Computed values

monoclinic hafnium oxide, Al_{Hf}–Al_{Hf} pair, total spin moment of 1 μB in the -1 charge state and 0 μB in the -2 charge state, with a metastable structure in the -2 charge state | HISS (remark: one charge is never the lowest (negative U); one vibration describes it poorly; such values missed their lab check) | Huang Rhys factor (charge -1, from the geometry of charge -2) 33 | effective phonon energy (charge -1, along the -1/-2 configuration coordinate) 42 meV | Huang Rhys factor (charge -2, from the geometry of charge -1) 39 | effective phonon energy (charge -2, along the -1/-2 configuration coordinate) 51 meV | emission width at 0 K (electron capture at charge -1) 0.50 eV
low quartz (silica), Zr_{Si}–Ge_{Si} pair, overall spin moment 0 μB when the defect charge is 0, 1 μB when it is -1 | HISS (remark: the same atoms are lower as another defect; the pair isn't bound at some charges; one vibration describes it poorly; from an extrapolated curve; such values missed their lab check) | Huang Rhys factor (charge -1, from the geometry of charge 0) 140